Computed values

Calculations on the (110) monoclinic Sc₈C₂N₃ surface in C2/m, #12 (16.6 Å slab) with DFT (PBEsol) yield an E_vac − EF of 3.05 eV.